{"compound": "ilmenite-type ZnTiO3", "space_group": "R-3", "system": "Pd substituting for Zn, 1 in 8", "method": "mBEEF", "net magnetic moment of the simulation cell (spin only) [μ_B]": 2, "maximum atom-resolved spin moment [μ_B]": 1.335}
{"compound": "KAu2PSe4", "space_group": "I222, orthorhombic", "method": "HSE06", "computed VBM–CBM gap [eV]": 1.80}